amorphous In-Mg-Zn oxide (In:Mg:Zn = 3:1:2) by HSE06 (remark: a learned potential made the glass; this method's gaps are too narrow, to judge by measurements; larger cells give narrower gaps) => theoretical band gap with tail states 2.11 eV